DFT results

formula; symmetry; system; functional; remark; result
LaPd; Cmcm, orthorhombic; -; r2SCAN; not checked against measurements; "electron-phonon coupling constant λ 0.455; a-axis transport EPC constant 0.458; λtr along the b axis 0.449; c-axis transport electron–phonon coupling constant 0.443; Allen-Dynes logarithmic average phonon frequency 8.01 meV"
sodium adatom on a free-standing trigonal-prismatic (2H) MoS2 monolayer; -; -; HSE06; such sites, shapes and spins missed their lab check; "total spin moment, charge state +1 0.0 μB; shortest Na–S bond length, charge state +1 2.84 Å; z(Na) − z(outer atomic plane), charge state q = +1 2.17 Å; atomic charge of Na by Bader partitioning, total charge +1 0.92 e"
gas-phase reaction Si(iPr)F3 → SiHF3 + propene; -; -; PBE0-D3(BJ); -; "magnitude of the imaginary vibrational frequency at the first-order saddle point 618 cm-1; RTS(C-H) for bond breaking 1.771 Å; RTS(Si-C) for bond breaking 2.104 Å; transition-state Si-H bond length (bond being formed) 1.574 Å"
aqueous cleavage of the Si-O bond of Si(CH2SiH3)(OH)2-OSiH3 (a cluster model of a low-k film or a silane's monolayer) by HF with H3O⁺; -; 3 extra explicit H2O, [preassociated etchant] = 1 M, associative mechanism; ωB97M-V/SMD//B3LYP-D4; this method missed its lab check; "ΔG‡ component at 25 °C from the electronic energy in vacuum -62.4 kJ mol⁻¹; continuum solvation term of the activation Gibbs energy ΔG‡ at 25 °C 63.7 kJ mol⁻¹; contribution of the zero-point energy change to the free energy of activation at 25 °C 11.8 kJ mol⁻¹; thermal enthalpy component of the free energy barrier at 25 °C 0.1 kJ mol⁻¹; −TΔ‡S (25 °C) 55.4 kJ mol⁻¹"
beta-Ga2O3; C2/m; vacancy on O's site, threefold (two octahedral Ga neighbors) O site, charge +2, no free-carrier scattering, 1e20 defects/cm³; PBEsol (partly with r2SCAN force constants) + T-matrix and Boltzmann transport; "the same calculation in r2SCAN missed its lab check on dopants that give free carriers; the defect's scattering is probably a little low; the longest shear waves are probably too slow; a lower structure may have been missed; this charge state may not be the stable one"; average phonon-defect scattering rate at 1 THz 2.7 ns⁻¹
non-crystalline HfO2 with 6.7 surface OH groups per square nanometer; -; "reaction C6H6N* + H* → aniline at a full inhibitor layer of aniline (bound by aniline + OH* → C6H6N* + H2O; 4.2 per nm²), simulation cell cross-section 1.19 nm²"; r2SCAN+rVV10; "an unconfirmed saddle; one patch of a glass that a learned potential made"; "QTAIM charge of the reacting O atom at the transition state -1.33 e; QTAIM charge of the reacting Hf atom at the transition state 2.69 e; QTAIM charge of the reacting H atom at the transition state 0.60 e; QTAIM charge of the reacting N atom at the transition state -1.33 e"
oxygen vacancy in amorphous mixed In–Zn oxide, metal ratio In:Zn = 1:5; -; sample #6, 150 atoms; HSE06 + transition-state theory with r2SCAN prefactors; "a learned potential made the glass; not checked against measurements"; "log D (base 10, D in cm²/s) at 100 °C with EF pinned at the CBM and trapping in the 0 charge state -16.2; log D (base 10, D in cm²/s) at 200 °C with EF pinned at the CBM and trapping in the 0 charge state -13.2; log D (base 10, D in cm²/s) at 300 °C with EF pinned at the CBM and trapping in the 0 charge state -11.3; log D (base 10, D in cm²/s) at 400 °C with EF pinned at the CBM and trapping in the 0 charge state -10.0"
aqueous reaction H2O + H8O7Si5 (SMILES O[Si]12O[SiH2]O[SiH](O[SiH2]O1)O[SiH2]O2) → H10O8Si5 (SMILES O[SiH2]O[SiH]1O[SiH2]O[Si](O)(O)O[SiH2]O1); -; undissociated species, c = 1 mol/L, pure H2O as implicit solvent only; ωB97M-V/C-PCM//B3LYP-D4; checked against only a few measurements; free energy of reaction ΔGr (T = 25 °C) 17.1 kJ mol⁻¹